DFT results

1. CuC4N2H4Cl2 (C2/m, #12): HSE06 hybrid DFT calculated electronic band gap of a single layer 3.03 eV
2. CuMn3Br8 (C2/m): HSE06 hybrid DFT calculated electronic band gap of a single layer 1.48 eV